Simulation summary

- Nb$_3$Mo$_{13}$ intermetallic [Pm$\bar{3}$m, no. 221], neutral Mo vacancy (site 4 of 4), 32-atom simulation cell: vdW-DF2 (remark: doubtful) near-Fermi-level density of states (DOS, window half-width ≈ 0.4 eV) 0.656 states/eV per atom
- RuIr5 [P4/mmm], (110) surface, 5.7 Å film: mBEEF (remark: doubtful: it includes the strain energy of another functional's geometry) surface formation energy 3.27 J/m^2
- ordered Mg$_{0.5}$Zn$_{1.5}$La [P4/mmm, no. 123]: r²SCAN+D3(BJ) volume 22.6 Å3/atom
- ordered TiPtGe$_{0.5}$Si$_{0.5}$ [R3m, no. 160]: HISS incompressibility 190 GPa